Simulation summary

Na$_{6}$AsPO$_{8}$ (space group P23), at 2.5 GPa by r²SCAN -> volume 13 Å³ per atom